Calculated properties

crystal & space group & theory & formation energy per atom [eV atom⁻¹] \\
\hline
Ag2HgS2 & C2/m & r²SCAN+D4 & -0.2 \\
FeNiPdPt & P4$_2$/mmc & r2SCAN & -0.2 \\
KFe$_2$S$_3$ & Cmcm & PBE & -0.8 \\
NaBaFeIrO$_6$ & R3 & r²SCAN+U & -1.7 \\
Li$_6$NBr$_3$ & I4/m & r2SCAN & -1.2 \\
RhIr$_3$PbB$_4$ & P$\bar{1}$ & PBE & -0.2 \\
La$_4$NiMn$_3$O$_{12}$ & R$\bar{3}$ & r²SCAN+rVV10 & -3.0 \\
LaScAl$_2$O$_6$ & C2/c & PBE & -3.3 \\
Hf$_2$PoBr$_6$ & C2/m & r²SCAN+rVV10 & -1.4 \\
RbCu$_2$VS$_4$ & Ama2 & r2SCAN & -1.0 \\
Pd15Tl4Pb & P4/mmm & r2SCAN & -0.2 \\
U$_2$POTe$_2$ & I4/mmm & r²SCAN+rVV10 & -1.7 \\
LiNdPb6 & Fm-3m & LDA & -0.3 \\
CsRh$_2$As$_2$ & I4/mmm & PBEsol & -0.6 \\
TlAuF$_4$ & Immm & r2SCAN & -1.6 \\
ReGa$_2$Ge & P4$_2$nm & PBE & -0.1 \\
BaLu$_2$HfO$_6$ & R3 & HSE06 & -3.5 \\
RbBiO$_3$ & R$\bar{3}$ & r2SCAN & -1.3 \\
Te$_8$IBr & P1 & optB86b-vdW & 0.0 \\
TiZn$_3$Ga$_2$ & P4/nmm & r2SCAN & -0.2 \\
Pb5(AsO4)3Cl & P63/m & r²SCAN+rVV10 & -1.5 \\
Sr$_2$MnSbO$_6$ & I4/m & r²SCAN+U+rVV10 & -2.6 \\
LiCu$_2$PS$_4$ & Pc & r2SCAN & -0.6 \\
Pa$_2$CoP$_2$ & P6$_3$/mmc & r2SCAN & -1.2 \\